compound & symmetry & system & method & remark & result \\
\hline
HfZr$_{2}$Pd$_{4}$As$_{4}$ & P1 & neutral As monovacancy (site 2 of 4), periodic cell with 33 atoms & r2SCAN & - & density of states within about 0.4 eV of the Fermi level 0.299 states/eV per atom \\
Zr$_{4}$PtCu & P4/mmm & neutral Pt on the Zr site (14-fold site), periodic cell with 24 atoms & MS0 & - & density of states within about 0.4 eV of the Fermi level 0.779 states/eV per atom \\
Co$_{3}$Sn$_{2}$Se$_{2}$ & R$\bar{3}$m & - & PBEsol & - & density of states within about 0.4 eV of the Fermi level 0.645 states/eV per atom; spin polarisation near the Fermi level 7.90 % \\
Ni$_{2}$AuZn & P4/mmm & neutral Au on the Zn site, periodic cell with 32 atoms & PBEsol & - & density of states within about 0.4 eV of the Fermi level 1.057 states/eV per atom; spin polarisation near the Fermi level -22.74 %; net spin moment of the cell 3.607 μB; largest spin moment on one atom 0.240 μB \\
Co20Al3B6 & Fm-3m & S substituting for B, 1 in 6 & OFR2 & - & density of states within about 0.4 eV of the Fermi level 0.926 states/eV per atom; spin polarisation near the Fermi level -39.24 %; net spin moment of the cell 16.97 μB; largest spin moment on one atom 1.223 μB \\
plutonium disilicide & P6/mmm & neutral Si monovacancy, periodic cell with 36 atoms & PBEsol & not the ground state & density of states within about 0.4 eV of the Fermi level 2.047 states/eV per atom; spin polarisation near the Fermi level 74.36 %; largest spin moment on one atom 4.779 μB \\
MgNi$_{4}$P$_{2}$ & P4$_{2}$/mnm & neutral P on the Ni site, periodic cell with 28 atoms & HSE06 & - & density of states within about 0.4 eV of the Fermi level 0.350 states/eV per atom \\
TiMoMn4 & F-43m & - & HISS & - & density of states within about 0.4 eV of the Fermi level 0.728 states/eV per atom \\
LaRhAl11 & P-1 & neutral Al vacancy (next to 10 Al), 26-atom cell & MS1 & - & density of states within about 0.4 eV of the Fermi level 0.379 states/eV per atom \\
Sr$_{8}$ZnBi$_{5}$ & I$\bar{4}$ & neutral H interstitial, periodic cell with 28 atoms & LDA & - & density of states within about 0.4 eV of the Fermi level 0.338 states/eV per atom \\
La$_{2}$Ru$_{3}$Co & R$\bar{3}$m & Y-for-La substitution, 1 out of 8 & r2SCAN & - & density of states within about 0.4 eV of the Fermi level 0.943 states/eV per atom; spin polarisation near the Fermi level -19.40 %; largest spin moment on one atom 1.680 μB \\
Ba$_{3}$ScNb$_{2}$O$_{9}$ & P$\bar{3}$m1 & neutral Ba monovacancy (site 2 of 2), periodic cell with 45 atoms & r2SCAN & doubtful: the average over energy may be far from the value at the Fermi level itself, and can even change the other way & density of states within about 0.4 eV of the Fermi level 0.156 states/eV per atom \\